DFT results

Task: estimate the r2SCAN+rVV10 result for (2,4-dimethylpentadienyl)(ethylcyclopentadienyl)ruthenium adsorbed on a full inhibitor layer of acetic acid (bound by AcOH + OH* → C2H3O2* + H2O; 0.7 per nm²) on methylated amorphous SiO2 (a model of SiOCH), with 2.8 Si-CH3 and 1.4 OH per nm² (1.45 nm² cell) (remark: one patch of a glass that a learned potential made; the slab may have a lower form).
Answer: minimum interatomic distance between H of the adsorbed molecule and O of the substrate surface 2.45 Å, height of the precursor's Ru relative to the undisturbed layer's topmost non-H atom 1.4 Å and net Bader charge of the adsorbed molecule 0.00 e